rev-vdW-DF2 run on the reaction Mo(NH)(OH)Cl* → Mo(OH)Cl* + NH* on Mo/N-terminated β-Mo2N(001) (remark: this method missed its lab check; a much lower path may exist) finished: forward activation barrier from the adsorbed reactant = 1.24 eV
rev-vdW-DF2 run on CO(ads) → C(ads) + O(ads) on TiN(100) with N/Ti termination (remark: this method missed its lab check) finished: forward activation barrier from the adsorbed reactant = 1.64 eV, apparent activation barrier, referenced to the gas-phase reactant = 0.78 eV